clean W(110), reaction HfCl4 → HfCl3* + Cl* at a full inhibitor layer of acetic acid (bound by AcOH → C2H3O2* + ½ H2; 7.4 per nm²), less one molecule per cell,, simulation cell cross-section 1.48 nm² by rev-vdW-DF2//r²SCAN+rVV10 (remark: not checked against measurements; the inhibitors move aside, over an unknown barrier) → transition-state energy (relative to the separated reactants) 1.98 eV, activation barrier (from the adsorbed state) 2.30 eV, shift of the transition-state energy by the inhibitor (inhibited less uninhibited surface, each at its best site) 4.59 eV, reaction energy (from the separated reactants to the adsorbed products) 0.88 eV
bare Ru(0001), reaction [C4H10O3P]H* + HfCl4 → [C4H10O3P]HfCl3* + HCl at a full inhibitor layer of butylphosphonic acid (bound by BuPO3H2 → PC4H10O3* + ½ H2; 5.7 per nm²), 1.57 nm² cell, gas at 10 Pa by transition-state theory on rev-vdW-DF2//r²SCAN+rVV10 (remark: not checked against measurements; a chelated product may be lower; a higher saddle may lie on the way; an unconfirmed saddle; the reference layer relaxed to a lower form; the separated products may be too high; with estimated vibrations) → log10 of the net rate per site in s⁻¹, ignoring competing reactions (150 °C) -17.0, log10 of the net rate per site in s⁻¹, ignoring competing reactions (250 °C) -13.4, log10 of the net rate per site in s⁻¹, ignoring competing reactions (350 °C) -10.9
an adatom of S on free-standing monolayer 2H-MoSe2 by r²SCAN+rVV10 → most stable charge with Fermi level in mid gap 0.00 e
clean Cu(111), reaction Hf(MeCp)2Me(OMe) → Hf(MeCp)2(OMe)* + Me* (Hf(MeCp)2Me(OMe) = methoxo(methyl)bis(methylcyclopentadienyl)hafnium) at a full inhibitor layer of acetic acid (bound by AcOH → C2H3O2* + ½ H2; 6.7 per nm²), less one molecule per cell,, simulation cell cross-section 1.48 nm² by r²SCAN+rVV10 (remark: not checked against measurements; a product has no bond to the surface, and might desorb; the inhibitors move aside, over an unknown barrier) → reaction energy (from the separated reactants to the adsorbed products) 0.33 eV
Si–O bond breaking mediated by two HF in the SiO2 model compound Si(OSiH3)(OH)2-OSiH3 in water, 3 more waters included explicitly, 1 mol dm⁻³ etchant with its components already associated, proceeds associatively by ωB97M-V/C-PCM//B3LYP-D4 (remark: this method missed its lab check; the change with temperature is unreliable) → log10 of the Eyring rate per bond in s⁻¹ (80 °C, 1 mol/L of preassociated etchant) 0.7
gaseous 1-methoxy-2-methyl-2-propanol (Hmmp), O atom (bonded to H and C), free gas-phase molecule by RPBE ΔSCF on r²SCAN+rVV10 geometries → core-level O 1s binding energy (from the vacuum level, calibrated to one measured line) 537.99 eV, core-level O 1s binding-energy shift (relative to O bonded to 2 H in gaseous H2O) -1.91 eV
the gas-phase dissociative ionization e⁻ + IrH2F2 → IrH2F + F⁺ + 2 e⁻ by ωB97M-V//ωB97X-D3(BJ) (remark: not checked against measurements) → thermochemical threshold energy at 0 K 21.56 eV
cleavage of the Si–Si bond in the Si cluster model SiH2(SiH3)-SiH3 by HCl in water, 3 additional explicit water molecules, 1 M preassociated etchant, direct pathway without adduct formation by DLPNO-CCSD(T)/CBS//B3LYP-D4 plus ωB97M-V/SMD solvation (remark: this method missed its lab check) → Gibbs energy barrier at 25 °C (largest rise from the reactants or any minimum reached first) 135.2 kJ/mol, log10 of the Eyring rate per bond in s⁻¹ (25 °C, 1 mol/L of preassociated etchant) -10.9
tetragonal rutile SnO2 by HSE06 (partly with r²SCAN force constants) + Boltzmann transport (3- and 4-phonon and isotope scattering) (remark: not checked against measurements) → lattice thermal conductivity at 300 K (perpendicular to c) 40.9 W/(m K), lattice thermal conductivity at 300 K (along c) 61.3 W/(m K); vs experiment: thermal conductivity = 51.4 W/(m K) (tetragonal, single crystal, along c, 298 K, laser flash)
low-density amorphous InGaZnO4 (4.75 g/cm³), O atom (bonded to 1 In, 1 Ga and 1 Zn; 3.37 Å from the defect) at an O vacancy holding one H (charge +1; as H on metal; the missing O was bonded to 3 In; nearest metals In at 2.2 Å, In at 2.2 Å, In at 3.0 Å, Zn at 3.2 Å and In at 3.7 Å) by r2SCAN (remark: such values missed their lab check; a learned potential made the glass) → quadrupole coupling C_Q of ¹⁷O 5.86 MHz, field-gradient asymmetry η 0.64
one F atom on free-standing monolayer h-BN with a four-atom hole (one N and its three neighbours) whose 6 rim atoms are replaced by O, where it lands by r²SCAN+rVV10 → harmonic wavenumber of the guest with the sheet held still (highest mode) 645 cm-1, harmonic wavenumber of the guest with the sheet held still (2nd highest mode) 268 cm-1, harmonic wavenumber of the guest with the sheet held still (3rd highest mode) 229 cm-1
Ni2Si (space group Pnma), Al_Ni, 4c nickel site, first neighbor a silicon atom 2.32 Å away by r²SCAN + defect scattering theory (remark: not checked against measurements) → residual resistivity in the dilute limit (averaged over directions) 14.5 μΩ cm per at.%, residual resistivity in the dilute limit (along a) 14.1 μΩ cm per at.%, residual resistivity in the dilute limit (along b) 14.1 μΩ cm per at.%, residual resistivity in the dilute limit (along c) 15.2 μΩ cm per at.%
wurtzite BeO (space group P63mc), Cl_O, Δμi = 0 for all elements, relative to the elemental phases by HSE06 (remark: not checked against measurements) → formation energy with Fermi level in mid gap 6.21 eV, most stable charge with Fermi level in mid gap 1 e, formation energy with Fermi level at valence band top (charge +1) 1.43 eV, formation energy with Fermi level at valence band top (charge -1) 17.99 eV
an O vacancy near the interface of amorphous Hf0.5Zr0.5O2 on amorphous SiO2, 5.6 Å into the amorphous Hf0.5Zr0.5O2 from interface 1, at a site bonded to 3 Zr by HSE06 (remark: one site in one model; the glass itself may hold the carrier; not converged with the cell's size; this method missed its lab check) → transition level above valence band of amorphous Hf0.5Zr0.5O2 (0/-1) 4.64 eV, transition level below conduction band of amorphous Hf0.5Zr0.5O2 (0/-1) 0.67 eV, transition level above valence band of amorphous SiO2 (0/-1) 5.32 eV, transition level below conduction band of amorphous SiO2 (0/-1) 2.15 eV, transition level above valence band of amorphous Hf0.5Zr0.5O2 (-1/-2) 4.77 eV, transition level below conduction band of amorphous Hf0.5Zr0.5O2 (-1/-2) 0.54 eV
butanal adsorbed on hydroxylated monoclinic HfO2(-111), with 2.3 terminal OH and 2.3 bridging OH per nm², coverage 0.76 per nm², intact by HSE06-D3//r²SCAN+rVV10 (remark: not checked against measurements; a bond of the surface opens) → adsorption energy (negative if bound) -1.58 eV
Ti2N (space group P42/mnm), vacancy-mediated migration of Sn, substitutional on the Ti site, paired with V_Ti by RPBE on r²SCAN geometries (remark: not checked against measurements; activation energies built on it missed their lab check) → migration barrier (along [001]) 2.44 eV, upper bound on the migration barrier (in all three dimensions) 2.86 eV, top of the highest hop in which the guest moves (above the lowest guest-vacancy pair) 2.40 eV
loss of one H atom from adsorbed MoHOCl3 to the Mo(110) surface, leaving MoOCl3* and H* by rev-vdW-DF2 (remark: this method missed its lab check; only an estimate, as no saddle converged) → activation barrier from the adsorbed reactant 0.42 eV
tetragonal (P42/nmc) Hf0.5Zr0.5O2 with Ga on 6.25% of the cation sites and compensating vacancies on 1.56% of the O sites, clamped to the polar phase's (001) plane at -2% biaxial strain, in its own lowest orientation, one quasi-random Hf15Zr15Ga2O63 cell by r²SCAN+rVV10 (remark: not checked against measurements; the tetragonal cell is distorted, and is tetragonal only on average) → shortest edge of the pseudocubic cell 4.926 Å, middle edge of the pseudocubic cell 5.139 Å, longest edge of the pseudocubic cell 5.217 Å
bare rutile TiO2(110), reaction Ti(CH3COO)4* + 4 H* (on O) → Ti vacancy holding 4 H + Ti(CH3COO)4(g) at a top Ti atom (originally bonded to 5 O), 1.15 nm² cell by rev-vdW-DF2//r²SCAN+rVV10 (remark: not checked against measurements; a state may be metastable; crowded by its periodic images; sensitive to the slab's thickness) → desorption energy of the etch product 2.67 eV
SiCl3CH3 adsorbed on the Si-terminated (112) surface of tetragonal MoSi2 by rev-vdW-DF2 (remark: this method missed its lab check on binding energies) → harmonic free energy of adsorption at 10 Pa (200 °C) 0.77 eV, harmonic free energy of adsorption at 10 Pa (300 °C) 1.00 eV, harmonic free energy of adsorption at 10 Pa (400 °C) 1.24 eV
gaseous BCl(NH2)2, name: diaminochloroborane by ωB97X-D3(BJ) → Hirshfeld charge on the B atom 0.19 e, Hirshfeld charge on the Cl atom -0.14 e, Hirshfeld charge on each amido ligand -0.02 e
decomposition of adsorbed SiHBr3 to adsorbed SiHBr2 and adsorbed Br on silicon-terminated TiSi(210) (indexed with b < c < a) by optB88-vdW//rev-vdW-DF2 (remark: the same calculation in rev-vdW-DF2 missed its lab check; it probably has a faster way to split) → activation barrier from the adsorbed reactant 0.09 eV, energy of the transition state relative to the gas-phase reactant -1.66 eV
dissociative electron ionisation of an isolated SiF2(OH) molecule into SiF2⁺, neutral OH and 2 outgoing electrons by B2GP-PLYP-D3(BJ)//ωB97X-D3(BJ) (remark: not checked against measurements) → thermochemical threshold energy at 0 K 14.07 eV
TiN(100) (clean surface), tricarbonyl(trimethylenemethane)ruthenium adsorbed on a full inhibitor layer of pivalic acid (bound by tBuCOOH → C5H9O2* + ½ H2; 3.9 per nm²), less one molecule per cell,, 10 Pa gas pressure, 1.78 nm² cell by transition-state theory on r²SCAN+rVV10 (remark: not checked against measurements; with estimated vibrations) → log10 of the equilibrium fractional coverage by the intact molecule, ignoring reactions (250 °C) -10.1